First-principles data

[HSE06] baddeleyite-type HfO₂, complex formed by a Ti atom occupying a Hf lattice site and a F atom occupying an O lattice site, ground-state configuration in each charge state (remark: the supercell may bias an open shell's anisotropy; not checked against measurements): slope of the formation energy with tensile biaxial strain in the (001) plane (charge 0) = 36 meV/%, slope of the formation energy with tensile strain under uniaxial stress along [100] (charge 0) = -1 meV/%
[DD-r²SCAN] alpha-Al2O3 (R-3c), Ru on Al's site, in its lowest form at each charge (remark: the supercell may bias an open shell's anisotropy; not checked against measurements): slope of the formation energy with tensile biaxial strain in the (001) plane (charge 0) = -177 meV/%, slope of the formation energy with tensile strain under uniaxial stress along [100] (charge 0) = -63 meV/%
[r²SCAN] alpha-quartz SiO2 (P3221), N on O's site, in its lowest form at each charge (remark: the supercell may bias an open shell's anisotropy; not checked against measurements): slope of the formation energy with tensile biaxial strain in the (001) plane (charge +1, Fermi level at the valence band top) = -7 meV/%, slope of the formation energy with tensile strain under uniaxial stress along [100] (charge +1, Fermi level at the valence band top, minimum over orientations) = -16 meV/%, slope of the formation energy with tensile strain under uniaxial stress along [100] (charge +1, Fermi level at the valence band top, maximum over orientations) = 7 meV/%
[DD-r²SCAN] β-Ga2O3 (C2/m), Mg on Ga's site next to interstitial H, in its lowest form at each charge (remark: the supercell may bias an open shell's anisotropy; not checked against measurements): slope of the formation energy with tensile biaxial strain in the (001) plane (charge +1, Fermi level at the valence band top) = -107 meV/%, slope of the formation energy with tensile strain under uniaxial stress along [100] (charge +1, Fermi level at the valence band top) = -46 meV/%
[DD-r²SCAN] ZnGaInO₄ (P2/m, No. 10), Cr atom occupying a Ga lattice site, cation-ordered structure, lowest-energy configuration for each charge state (remark: the supercell may bias an open shell's anisotropy; not checked against measurements): slope of the formation energy with tensile biaxial strain in the (001) plane (charge 0) = -43 meV/%, slope of the formation energy with tensile strain under uniaxial stress along [100] (charge 0) = 19 meV/%
[DD-r²SCAN] MgO (Fm-3m, No. 225), Zr atom occupying a Mg lattice site, ground-state configuration in each charge state (remark: the supercell may bias an open shell's anisotropy; not checked against measurements): slope of the formation energy with tensile biaxial strain in the (001) plane (charge 0, minimum over orientations) = -185 meV/%, slope of the formation energy with tensile biaxial strain in the (001) plane (charge 0, maximum over orientations) = -137 meV/%, slope of the formation energy with tensile strain under uniaxial stress along [110] (charge 0, minimum over orientations) = -87 meV/%, slope of the formation energy with tensile strain under uniaxial stress along [110] (charge 0, maximum over orientations) = -64 meV/%
[DD-r²SCAN] ordered Hf₀.₅Zr₀.₅O₂ (Pc, No. 7), Mn atom occupying a Hf lattice site, ordered alloy, lowest-energy configuration for each charge state (remark: the supercell may bias an open shell's anisotropy; not checked against measurements): slope of the formation energy with tensile biaxial strain in the (001) plane (charge -1, Fermi level at the valence band top) = 83 meV/%, slope of the formation energy with tensile strain under uniaxial stress along [100] (charge -1, Fermi level at the valence band top) = 28 meV/%
[DD-r²SCAN] bixbyite In2O3 (Ia-3), Ni on In's site, in its lowest form at each charge (remark: the supercell may bias an open shell's anisotropy; not checked against measurements): slope of the formation energy with tensile biaxial strain in the (001) plane (charge -1, Fermi level at the valence band top) = 53 meV/%, slope of the formation energy with tensile strain under uniaxial stress along [110] (charge -1, Fermi level at the valence band top, minimum over orientations) = 14 meV/%, slope of the formation energy with tensile strain under uniaxial stress along [110] (charge -1, Fermi level at the valence band top, maximum over orientations) = 23 meV/%